Calculated properties

An O atom (bonded to 1 In and 3 Zn; 3.90 Å from the defect) at an O vacancy (charge +2; the missing O was bonded to 2 In and 1 Zn; nearest metals In at 2.4 Å, Zn at 2.6 Å, In at 2.8 Å, In at 3.0 Å and In at 3.1 Å) in amorphous indium zinc oxide with an atomic In:Zn ratio of 2:1 was studied in HSE06 on r2SCAN geometries (remark: such values missed their lab check; a learned potential made the glass), where its C_Q(¹⁷O) equals -3.24 MHz.
Within B3LYP-D4/C-PCM with no outer waters, [Pt(C₃H₄N₂)₂(H₂O)₂]2+ in water (square planar, singlet, ligand bound by 2 ring N, protonated at ring N ×2; ligand, in any protonation state: pyrazole) is found to have a Pt–N(ring) bond length of 1.987 angstrom and a Pt–OH2 bond length of 2.080 angstrom.
In-site Sr in rhombohedral ZnInGaO₄ (zinc indium gallium oxide) (R3m, no. 160) (ordered host, defect charge -1, carrier scattering of phonons omitted, direction-averaged) was studied in r2SCAN + T-matrix and Boltzmann transport (remark: this method missed its lab check on dopants that give free carriers; the defect's scattering is probably a little low; the real, disordered material conducts heat much less well), where its lattice thermal conductivity κ_L (300 K, 1e17 defects/cm³) equals 24.0 W m⁻¹ K⁻¹, its κ_L at 300 K with 1 × 10¹⁸ defects/cm³ equals 24.0 W m⁻¹ K⁻¹, its lattice thermal conductivity (LTC) with 1 × 10^19 defects/cm^3 at T = 300 K equals 23.8 W m⁻¹ K⁻¹, its κ_L at 300 K with 1 × 10²⁰ defects/cm³ equals 22.4 W m⁻¹ K⁻¹ and its κ_L at 300 K with 1 × 10²¹ defects/cm³ equals 16.7 W m⁻¹ K⁻¹.
Within CCSD(T)//ωB97X-D3(BJ), the insertion channel of the gas-phase SiF₂ + Si(CH₃)₄ reaction leading to CH₃Si(CH₃)₂SiF₂CH₃ is found to have an enthalpy change of the reaction at 298 K of -131.5 kJ/mol.
Within PBEsol ΔSCF on r2SCAN+rVV10 geometries, a C atom (in C3H9Si; bonded to 3 H and Si; C-Si 1.86 Å; one of 2 alike) of reacted SiMe3Cl (split into C3H9Si (on N) and Cl (on Si)) on pristine β-Si₃N₄(101̄0) (surface coverage 0.76 nm⁻²) (remark: not checked against measurements; other products may be lower) is found to have a ΔE_B(C 1s) relative to C bound to one Si and 3 H in gaseous (CH3)3SiCl of -1.21 eV.
Within r²SCAN, cubic ZnS (F-43m) with Br on 3.12% of the S sites (8.0×10²⁰ cm⁻³) (periodic array of neutral dopants, at the undoped r2SCAN lattice, no spin-orbit coupling) (remark: the same calculation in HSE06 missed its lab check; the sampled k-points may miss some valleys) is found to have an upward shift of the absorption onset energy (pristine host, same electron density, uniform neutralising background) of 1.101 eV, a m*_opt (undoped host + jellium, same electron concentration) of 0.454 m_0 and an unscreened plasma energy ħω_p of the undoped host at the same electron density in jellium of 1.56 eV.
the reaction Mo(N(CH3)2)3(NH3)* → Mo(HN(CH3)2)(N(CH3)2)2(NH2)* on Mo/N-terminated β-Mo2N(001) was studied in rev-vdW-DF2 (remark: this method puts whole depositions too far uphill), where its reaction energy for separately adsorbed reactants and products equals -0.62 eV.
Within LAK on r2SCAN geometries, a Ga atom (bonded to 5 O at 1.87 to 2.02 Å) in amorphous multicomponent oxide with In, Ga and Zn cations in a mole ratio of 1:4:1 (pristine, quenched model 6) (remark: such values missed their lab check; a learned potential made the glass) is found to have a ⁷¹Ga C_Q of -14.6 MHz.
Within HISS, Ga-site K in GaN (gallium nitride) (μ_tot(q = +2) = 0 μB, μ_tot(q = +1) = 1 μB) (remark: the spin is unsure; may be a broken-symmetry spin state; the carrier's state changes on the way, so the curve is extrapolated; from an extrapolated curve; such barriers missed their lab check, and real ones can be far lower) is found to have a classical electron-capture energy barrier from the crossing of the configuration-coordinate curves, initial charge +2 of 2.05 eV.
The reaction Ta-N + HBr → Ta-Br + H-N of one molecule with one Ta-N bond in Ta₃N₅ in non-crystalline form (at the saddle point for a chosen 2.12 Å Ta–N bond whose attacked Ta is bonded to 6 N and whose leaving N is bonded to 4 Ta at 88°, 99° and 171° to it) was studied in r2SCAN+rVV10 (remark: a learned potential made the glass; other bonds change too; leaves out any barrier to the bond's final parting), where its Bader atomic charge Q of the attacked tantalum centre equals 2.55 e, its leaving N Bader charge equals -1.52 e, its q_Bader(Br of the molecule) equals -0.21 e and its partial charge (Bader) on the transferred H equals 0.23 e.
The reaction Ge2H6(g) → GeH3* + GeH3* (dissociative adsorption) at two neighbouring atoms of a step's edge (bare Si and bare Si) on 2×1-reconstructed Si(001) with unrebonded SB steps, otherwise H-terminated (4.73 nm² supercell) was studied in r2SCAN+rVV10, where its ZPE(adsorbed state before reaction) − ZPE(separated reactants) equals 0.01 eV and its zero-point vibrational energy (ZPVE) correction to the reaction energy of the product relative to the separated reactants equals 0.05 eV.
Within LDA, the rock-salt phase of GaN containing 18.8 at.% Ca (cation basis) with a compensating N-site vacancy fraction of 6.25% (relaxed lattice parameters and positions (zero stress), one Ga₃₉Ca₉N₄₅ SQS, no configurational averaging) (remark: not checked against measurements) is found to have a cell parameter a of 4.378 angstrom.
A free-standing wire, 2.05 nm across and running along [110], of cubic Au (Fm3̄m, no. 225) (periodic cell of 55 atoms, current parallel to the wire, at 300 K) was studied in PBEsol on rescaled r2SCAN geometries (remark: not checked against measurements), where its ballistic conductance G_b equals 37.0 G₀, its ballistic conductance per unit cross-sectional area equals 0.885 ×10¹⁵ S/m², its bulk-normalized ballistic conductance per area equals 0.964 and its CRTA conductivity divided by the bulk value at identical τ equals 0.841.
Within HSE06, F on O's site next to Mg on Hf's site in HfO2 (Pca21) (charge 0, spin 1/2, on the O site with 3 Hf at a mean 2.10 Å, about C1 symmetry, nucleus: O with 1 Mg at 2.10 Å and 2 Hf at 2.24 to 2.27 Å, with the most spin) (remark: this charge is never the stable one; the electron may be partly the host's own) is found to have a ¹⁷O A_iso of -47.0 MHz, an A_dip(¹⁷O) (A∥ = A_iso + 2A_dip) of -126 MHz, a ¹⁷O quadrupole coupling constant of -14.4 MHz, a η of 0.06, a Voronoi spin population of the atom of 0.847 electrons and an integrated s spin density inside the atomic PAW sphere of 0.012 electrons.
Within harmonic transition-state theory on r2SCAN+rVV10//rev-vdW-DF2, the NbCl₄–Cl bond-breaking step NbCl₅* → NbCl₄* + Cl* on Si-terminated NbSi₂(101̄2) with 6.5 CH₃ nm⁻² preadsorbed (supercell area of 1.53 nm²) (remark: the same calculation in rev-vdW-DF2 missed its lab check on clean surfaces' barriers; the surface itself rearranges; includes a transfer of charge that depends on the cell, and is probably overstated; the layer rearranges into a higher form than its reference, and a lower one may exist; may include a further rebuilding of the surface; getting through the layer probably has a higher barrier; may be too fast, as any rise to the separated fragments isn't counted) is found to have a lg(k_fwd/s⁻¹) at 200 °C of -2.7, a lg(k_fwd/s⁻¹) at 300 °C of -0.5 and a lg(k_fwd/s⁻¹) at 400 °C of 1.0.
Within HSE06-D3(BJ) on r2SCAN+rVV10 geometries, a parallel bilayer of GaSe-type AlS on HfS2 in AbC CaaC stacking (stacking notation starts at the bottom, capitals mark anions, common in-plane lattice imposed on the layers) (remark: not checked against measurements; sensitive to the layer spacing, which this method didn't relax) is found to have an energy relative to AbC AbbA stacking of 95.57 meV per unit cell.